According to transition-state theory on ωB97M-V//r2SCAN+rVV10, the reaction SiCl2(g) + H* → SiHCl2* (insertion in a surface bond) at a surface Si atom on H-covered Si(111) (1.15 nm² cell) (remark: not checked against measurements) has a base-10 logarithm of the rate constant (s⁻¹) at 800 °C, with the adsorbed state as the initial state of 9.2.